Computed values

When Ac2CoMnO6 (actinium cobalt manganese oxide) [Fm-3m, cubic] is calculated with r²SCAN+U, the conduction-band effective mass is 0.75 m_e.
When BaBiCuTe3 (barium bismuth copper telluride) [P21/m, monoclinic] is calculated with r²SCAN+rVV10, the elastic constant C11 is 47.6 GPa, the elastic constant C12 is 29.7 GPa, the elastic constant C13 is 23.7 GPa, the elastic constant C22 is 76.8 GPa, the elastic constant C23 is 15.4 GPa and the elastic constant C33 is 61.8 GPa.
When Ca2InRuO6 (calcium indium ruthenium oxide) [P21/c, monoclinic] is calculated with r²SCAN, the paramagnetic Curie temperature θ_p is -71 K.
We ran r²SCAN+rVV10 on Zr2Te2Se [P-3m1] and found that its unscreened free-carrier plasma energy ħω_p is 3.12 eV, its lowest of the three principal unscreened plasma energies is 1.17 eV, its lowest plasmon energy is 18.06 eV, its solar absorptance α_s (opaque) is 54 %, its visible light transmission (VLT) through a 10 nm film is 32 % and its energy width ΔE of the hyperbolic window is 0.62 eV.